RPBE//r2SCAN+rVV10 predicts that the etch step *MoO2Cl + *Cl → MoO2Cl2(g) (the Mo is an adatom, and takes Cl from the terrace) on Mo(110) at a terrace loading of 5.4 Cl/nm² (1.12 nm² supercell) (remark: not checked against measurements) has a reaction energy of the product desorption step of 2.25 eV. ωB97M-V//r2SCAN+rVV10 gives the reaction SiH2Cl* + H* → SiH2* + HCl(g) (elimination from an adsorbed fragment; the group's Cl leaves with the other site's H, and its Si atom bonds to that site) at an atom of a step's edge and a top atom bonded to it (C-SiH2Cl and Si-H) on bilayer-stepped 4H-SiC(0001), otherwise H-saturated (2.62 nm² supercell) (remark: not checked against measurements) an E_des (product) of 0.18 eV. r2SCAN+rVV10 gives the etch step *RhCl2 + *Cl → RhCl3(g) (the Rh is an adatom, and takes Cl from the terrace) on Rh(111) at a terrace loading of 6.0 Cl/nm² (0.99 nm² supercell) (remark: not checked against measurements; its electronic state is in doubt; r2SCAN+rVV10's magnetism here may be an artefact; the open-shell product is less sure) a reaction energy of the product desorption step of 3.83 eV and a ΔE_des of the volatile product from its most stable adsorbed configuration located of 4.00 eV. r2SCAN+rVV10 gives the reaction O-H* + Mo(NtBu)2(NMe2)2 → O-Mo(NtBu)2(NMe2)* + HNMe2 (first ligand exchange) on hydroxylated α-Al2O3(0001) with 15.3 bridging OH/nm² (1.37 nm² supercell) (remark: not checked against measurements; includes a rearrangement after desorption; other bonds change too) an E_des (product) of -0.77 eV. r2SCAN+rVV10 predicts that the reaction H* + H* → H2(g) (recombinative desorption; both atoms leave one Ge atom) with both atoms from the first of two neighbouring top atoms that aren't dimerised (GeH-H and GeH-H) on H-covered Ge(001)-2×1, strained by −1.5% in its plane (2.48 nm² cell) (remark: not checked against measurements; includes a rearrangement after desorption) has an E_des (product) of -0.15 eV. HSE06-D3(BJ)//r2SCAN+rVV10 predicts that the etch step (*O)3Si(CF3) + HF(g) + H2O(g) → (*O)2SiF(CF3) + *OH + H2O(g) (HF breaking the Si-O back bond, with H2O as the proton's relay) on OH-terminated SiO2(101) (α-cristobalite, single silanols, 4.9 OH nm⁻²) (cell area 1.63 nm²) (remark: not checked against measurements; a better way to the gas may need less; the product is barely a minimum) has an energy required to desorb the volatile reaction product of 0.62 eV. HSE06-D3(BJ)//r2SCAN+rVV10 gives the ligand transfer Cl* + Hacac → acac* + HCl, which hands acac to a top Mg atom (originally bonded to 5 Cl) on MgCl2(10-14) surface (1.56 nm² supercell) (remark: not checked against measurements; includes a rearrangement after desorption) a reaction energy of the product desorption step of -0.33 eV. ωB97M-V//r2SCAN+rVV10 predicts that the etch step *Hf + *OH + HF(g) → *Hf-F + H2O(g) (HF turning OH into H2O) on surface-hydroxylated m-HfO2(-111), θ(terminal OH) = 2.3 nm⁻², θ(bridging OH) = 2.3 nm⁻² (1.31 nm² supercell) (remark: not checked against measurements; a better way to the gas may need less) has a reaction energy of the product desorption step of 1.16 eV. HSE06-D3(BJ)//r2SCAN+rVV10 gives the ligand transfer F* + AlCl(CH3)2 → CH3* + AlFCl(CH3), which hands CH3 to a top Ga atom (originally bonded to 3 F and 2 O; already with 1 CH3 in place of as many F) on fluorinated (010)-oriented beta-phase Ga2O3, fluorine areal density 11.6×10¹⁴ cm⁻² (1.37 nm² supercell) (remark: not checked against measurements; includes a rearrangement after desorption; the ligand ends on another atom; the surface is metastable, as it has a lower form) a reaction energy of the product desorption step of -0.66 eV. HSE06-D3(BJ)//r2SCAN+rVV10 with a ωB97M-V cluster correction predicts that the etch step (*Si)2(*SiCl)Si• + Br2(g) → (*Si)2(*SiCl)SiBr + Br(g) (the dangling bond taking Br from Br2) on dimer-reconstructed Si(100)-(2×1) surface with each dimer atom capped by one Cl (1.18 nm² supercell) (remark: not checked against measurements) has a reaction energy of the product desorption step of 0.17 eV. RPBE//r2SCAN+rVV10 predicts that the etch step (*Si)SiCl3 → *SiCl + SiCl2(g) (SiCl2 leaving; once the site has reacted with 2 Cl2) on (100)-(2×1) Si0.5Ge0.5 with one Cl on each dimer atom (1.22 nm² supercell) (remark: r2SCAN+rVV10 missed its lab check on desorption; a better way to the gas may need less; includes the strain of a crowded layer; one random arrangement of the alloy) has a reaction energy of the product desorption step of -0.59 eV. RPBE//r2SCAN+rVV10 gives the etch step *WOF + *F → WOF2(g) (the W is an adatom, and takes F from the terrace) on W(110) at a terrace loading of 8.0 F/nm² (1.13 nm² supercell) (remark: not checked against measurements; a structure isn't fully relaxed; its electronic state is in doubt; other bonds change too; the open-shell product is less sure; the product is barely a minimum) a reaction energy of the product desorption step of 1.80 eV. RPBE//r2SCAN+rVV10 gives the reaction Mg(C5H5)2(g) + H* → MgC5H5* + C5H6(g) (exchange with a surface group; the molecule's C atom bonds to the surface group's H atom, and the rest of the molecule stays on the surface) at a surface N atom on H/GaN(000-1) (0.75 ML H coverage, 1.05 nm² surface cell) (remark: not checked against measurements; includes a rearrangement after desorption) an E_des (product) of -1.34 eV. r2SCAN+rVV10 predicts that the etch step *RuO + *Cl → RuOCl(g) (the Ru is an adatom, and takes Cl from the terrace) on Ru(0001) at a terrace loading of 4.0 Cl/nm² (1.01 nm² supercell) (remark: not checked against measurements; a structure isn't fully relaxed; the open-shell product is less sure; the product is barely a minimum) has a reaction energy of the product desorption step of 4.75 eV. r2SCAN+rVV10 gives the etch step (*N)SiF3 + CHF3(g) → *N(CHF2) + SiF4(g) (CHF3 breaking the last Si-N back bond; once the site has reacted with 2 HF) on (0001) surface of β-Si3N4 covered with 6.0 F/nm² and 6.0 NH/nm² (1.50 nm² supercell) (remark: not checked against measurements; a better way to the gas may need less) a reaction energy of the product desorption step of 0.36 eV. rev-vdW-DF2//r2SCAN+rVV10 gives the etch step *CoCl + *Cl → CoCl2(g) (the Co is an adatom, and takes Cl from the terrace) on Co(0001) at a terrace loading of 7.1 Cl/nm² (0.84 nm² supercell) (remark: not checked against measurements; the open-shell product is less sure; the product is barely a minimum) a reaction energy of the product desorption step of 2.02 eV. ωB97M-V//r2SCAN+rVV10 predicts that the ligand transfer F* + Si(CH3)4 → CH3* + SiF(CH3)3, which hands CH3 to a top La atom (originally bonded to 9 F) on LaF3(0001) surface (1.33 nm² supercell) (remark: not checked against measurements; includes a rearrangement after desorption; other bonds change too) has a reaction energy of the product desorption step of 0.05 eV. ωB97M-V//r2SCAN+rVV10 predicts that the ligand transfer F* + SiHCl(CH3)2 → Cl* + SiHF(CH3)2, which hands Cl to a top Zr atom (originally bonded to 5 F and 3 O) on fluorinated (-111)-oriented slab of monoclinic ZrO2 with 18.0 × 10¹⁴ fluorine atoms per cm² (1.33 nm² supercell) (remark: not checked against measurements; includes a rearrangement after desorption; the ligand ends on another atom; the starting site has a lower form; the surface is metastable, as it has a lower form) has a reaction energy of the product desorption step of -0.34 eV. ωB97M-V//r2SCAN+rVV10 predicts that the reaction O-H* + O-BCl2* → (O)2BCl* + HCl (later ligand exchange; following O-H* + BCl3 → O-BCl2* + HCl; the grafted B is bonded to one O and one OH of the surface) on amorphous InGaZnO4 with a surface OH concentration of 6.9 per nm² (1.16 nm² supercell) (remark: not checked against measurements; one patch of a glass that a learned potential made) has an E_des (product) of 0.42 eV. rev-vdW-DF2//r2SCAN+rVV10 predicts that the etch step *NbOF2 + *F → NbOF3(g) (the Nb is an adatom, and takes F from the terrace) on Nb(110) at a terrace loading of 7.3 F/nm² (1.23 nm² supercell) (remark: not checked against measurements) has a reaction energy of the product desorption step of 2.54 eV and a ΔE_des of the volatile product from its most stable adsorbed configuration located of 2.87 eV. HSE06-D3(BJ)//r2SCAN+rVV10 gives the etch step *OH + *OH → *O + H2O(g) (H2O forming from OH and a neighbouring OH; once the site has reacted with 2 HCl) on tetragonal SrTiO3(001) exposing a bare SrO surface plane (1.21 nm² supercell) (remark: not checked against measurements; the product is barely a minimum) a reaction energy of the product desorption step of 1.05 eV. r2SCAN+rVV10 predicts that the ligand transfer Cl* + Si(CH3)3(NMe2) → NMe2* + SiCl(CH3)3, which hands NMe2 to a top Ni atom (originally bonded to 5 Cl) on NiCl2(10-14) (1.44 nm² cell) (remark: not checked against measurements; includes a rearrangement after desorption; its electronic state is in doubt) has a reaction energy of the product desorption step of -0.56 eV. rev-vdW-DF2//r2SCAN+rVV10 gives the etch step *TaBr3 + *Br → TaBr4(g) (the Ta is an adatom, and takes Br from the terrace) on Ta(110) with 3.3 Br per nm² on its terrace (1.23 nm² cell) (remark: not checked against measurements; its electronic state is in doubt; the open-shell product is less sure) a reaction energy of the product desorption step of 4.68 eV.